Simulation summary

crystal & symmetry & case & functional & remark & result \\
\hline
α-Al$_2$O$_3$ & - & zinc–yttrium defect pair (Zn$_{\mathrm{Al}}$–Y$_{\mathrm{Al}}$), charge +2, spin 3/2, about C1 symmetry, nucleus: Zn with 4 O at 1.88 to 2.05 Å, part of the defect, 2.49 Å from the atom with the most spin & DD-PBE0 on HSE06 geometries & the ground state is unsure & quadrupole coupling eQVzz/h of ⁶⁷Zn 35.0 MHz; net spin on the atom (in its Voronoi cell) 0.014 electrons \\
Sn impurity at the bcc-Mo Σ11(113)[1$\bar{1}$0] STGB & - & one impurity atom per 0.99 nm² & PBEsol & the same calculation in r2SCAN missed its lab check & segregation energy from a substitutional site in bulk Mo (negative if bound) (most stable site) -1.27 eV \\
clean Cu(100) surface & - & C atom (bonded to O and Mo, and to 2 Cu of the surface; one of 2 alike) of intact adsorbed Mo(CO)6, at a coverage of 0.99/nm² & PBEsol ΔSCF on r2SCAN+rVV10 geometries & not checked against measurements; at best metastable, as a reacted form is lower & core-level C 1s binding-energy shift (relative to C bonded to O and Mo in gaseous hexacarbonylmolybdenum, after adding the adsorbate-free surface's work function) -3.16 eV \\
a-In–Ga–Zn–O with cation ratio In:Ga:Zn = 2:3:1 & - & Ga atom (neighbours O at 1.80, 1.85, 1.85 and 1.86 Å; nearest metal In at 2.98 Å; 3.42 Å from the defect) at an O vacancy (charge +2; the missing O was bonded to 2 Ga and 1 Zn; nearest metals Ga at 1.7 Å, Ga at 2.3 Å, Zn at 2.5 Å, Ga at 3.4 Å and Zn at 3.7 Å) & r²SCAN & such values missed their lab check; a learned potential made the glass; includes a lasting rearrangement of the glass & quadrupole coupling C_Q of ⁷¹Ga -13.1 MHz; field-gradient asymmetry η 0.43 \\
α-cristobalite SiO2(101) with 4.9 single silanols per nm² & - & band of the O-H stretch of OH bonded to Hf and Si (one mode per cell) at the reacting site before the step Hf-O-H* + Zr(NMe2)4 → Hf-O-Zr(NMe2)3* + HNMe2 (earlier: HfCl4 binds at O-H and loses Cl as HCl, then H2O replaces the grafted group's Cl with OH, releasing HCl (three times)), 1.6 nm² cell & r2SCAN+rVV10 & - & mean length of the stretching bonds 0.969 Å; Cartesian force constant between the bond's two atoms (along the bond) 46.2 eV/Å² \\
clean Ni(111) surface & - & C atom (in C2H5; bonded to 3 H and C) of the adsorbed product of the step ZnEt2 → ZnEt* + Et*, at a coverage of 1.20/nm² & PBEsol ΔSCF on r2SCAN+rVV10 geometries & not checked against measurements; the product may have lower forms & core-level C 1s binding-energy shift (relative to C bonded to 3 H and C in gaseous ZnEt2, after adding the adsorbate-free surface's work function) -0.85 eV \\
Ru & Fm$\bar{3}$m & [11$\bar{2}$] shear on (111) at fixed hydrostatic p = 4 GPa, other σ$_{ij}$ relaxed, σ and ε taken with respect to the unsheared state at p & PBEsol & - & true shear stress (at 1.4% shear strain) 2.22 GPa; true shear stress (at 3.5% shear strain) 5.50 GPa; true shear stress (at 7% shear strain) 11.2 GPa \\
adsorbed Al(CH$_3$)$_3$ on Al-terminated RuAl(100) carrying 14.9 pre-adsorbed F per nm² & - & A = 1.07 nm² & RPBE//rev-vdW-DF2 & the same calculation in rev-vdW-DF2 missed its lab check on clean surfaces; the surface itself rearranges & adsorption energy (negative if bound) -0.02 eV \\
(0001) face of β-Si$_3$N$_4$ bearing 6.0 NH$_2$ and 6.0 NH per 100 Å² & - & reaction N-H* + N-Ga(NH2)2* → (N)2Ga(NH2)* + NH3 (condensation; following N-H* + GaMe3 → N-GaMe2* + CH4 and then N-GaMe2* + NH3 → N-GaMe(NH2)* + CH4 and then N-GaMe(NH2)* + NH3 → N-Ga(NH2)2* + CH4; the grafted Ga is bonded to one N and one NH2 of the surface), simulation cell of area 1.50 nm² & rev-vdW-DF2//r2SCAN+rVV10 & not checked against measurements & reaction energy (to the separated products) 0.88 eV; reaction energy (to the separated products, at the best site found) 0.36 eV; reaction energy (to the adsorbed products, before desorption) 0.11 eV; desorption energy of the gaseous product 0.77 eV \\
I-precovered Rh(111) (3.8 I per nm²) with adsorbed Rh(CH$_2$CHCH$_2$)$_2$ & - & A = 1.57 nm² & rev-vdW-DF2 & this method missed its lab check on clean surfaces; the clean surface was searched harder than the layer; the clean surface's cell may differ in width & change in adsorption energy from the clean surface (positive if weaker) 0.61 eV \\
ordered In$_{0.25}$Al$_{0.75}$As & P$\bar{4}$3m & carbon in an interstitial position, chemically ordered alloy & DD-RSH-CAM & a charge may not be stable; a lower state may be missing; this method missed its lab check & transition level above valence band (-1/-2) 2.08 eV; transition level below conduction band (-1/-2) 0.18 eV \\
Si & - & chlorine–tin defect pair (Cl$_{\mathrm{i}}$–Sn$_{\mathrm{Si}}$), net spin moment: 0 μB for charge +1, 1 μB for charge 0 & DD-r2SCAN & the pair isn't bound at some charges; such values missed their lab check & relaxation energy (charge +1, from the geometry of charge 0) 0.14 eV; Huang Rhys factor (charge +1, from the geometry of charge 0) 5.7; effective phonon energy (charge +1, along the +1/0 configuration coordinate) 24 meV; effective phonon energy (charge 0, along the +1/0 configuration coordinate) 13 meV; emission width at 0 K (hole capture at charge 0) 0.17 eV \\
Al(hfac) adsorbed on Al-terminated θ-CuAl2(001) precovered with 8.2 F per nm² & - & 1.83 nm² cell, hfac: hexafluoroacetylacetonate & RPBE//rev-vdW-DF2 & the same calculation in rev-vdW-DF2 missed its lab check on clean surfaces; the surface itself rearranges; may include a further rebuilding of the surface & formation energy (against Al(s), H2O(g), CH4(g), HF(g) and H2(g)) 10.46 eV; change in adsorption energy from the clean surface (positive if weaker) 0.32 eV \\
CH$_2$CCHCC* dissociating to CH$_2$CCH* + C2* on Al/Cu-terminated η2 CuAl(001) in the b < c < a axis convention & - & - & rev-vdW-DF2 & not checked against measurements & reaction energy (each species adsorbed separately) 0.76 eV \\
Sb_Si at the coincidence interface of tetragonal MoSi$_2$(110) with elemental Ru(0001) & - & 1 solute per 1.24 nm², 7:19 surface unit cell match, twist angle 4.2°, Ru strain 1.6% and 1.3% & RPBE & not checked against measurements; an idealized interface, with no sites tried inside the Ru & segregation energy from a substitutional site in bulk MoSi2 (negative if bound) (most stable site) -0.45 eV \\
vacant arsenic site near the boundary between the Al$_2$O$_3$ overlayer and gallium-terminated GaAs(001) & - & 1.7 Å into the GaAs from interface 1, the upper cation-terminated (001) face of GaAs against Al2O3, at a site bonded to 4 Ga, Fermi level at the VBM of GaAs, against grey As & HSE06 & one site in one model; the defect moves or rebonds away from this site; includes a wider rearrangement of the stack; not checked against measurements & formation energy (charge 0) 3.11 eV \\